Ga5P3Te3 in Pmm2, orthorhombic, (0 1 0) surface plane by RPBE (remark: relaxed again to a volume 8% larger than its try's) -> adsorption energy of atomic hydrogen at the GGA-RPBE level -0.01 eV
ordered MgTe0.8S0.2 in I-4, tetragonal by r2SCAN+rVV10 -> shear modulus 14 GPa, Young's modulus of elasticity 39 GPa
Dy3Se4 in I-43d, cubic, (1 0 0) surface plane by r2SCAN+rVV10 -> surface energy 0.77 J m⁻²
WRu3 in P-6m2, hexagonal by r2SCAN -> B0 327 GPa
NiCrO4 in Cmcm, (010) surface by r2SCAN -> surface energy 0.77 J m⁻²
Sc11W12MoO48 in P2/m, monoclinic by r2SCAN+U (remark: the magnetic order is undecided) -> net spin moment 0.21 Bohr magnetons per atom
pyrochlore lanthanum dititanate in Fd-3m, cubic by HSE06 -> calculated energy gap 4.43 eV [measured: La2Ti2O7 (monoclinic perovskite, P21): band gap 3.8 eV]
Sr4Ca11CrO16 in I4/mmm, tetragonal by r2SCAN0 (remark: the magnetic order is undecided) -> net spin moment 0.12 Bohr magnetons per atom
FeIn24Si11S36 in P1, triclinic by r2SCAN+rVV10 -> ΔEf -0.56 eV atom⁻¹
La2PtCu in Pmc21, orthorhombic, neutral copper monovacancy, copper chemical potential at its upper limit by r2SCAN -> defect formation enthalpy ΔHf 0.60 eV
Sr4As2S in I-42d, tetragonal, (1 0 0) surface plane by r2SCAN -> surface energy 0.61 J m⁻²
TiNiCu in I4mm, tetragonal by r2SCAN -> ΔEf -0.31 eV atom⁻¹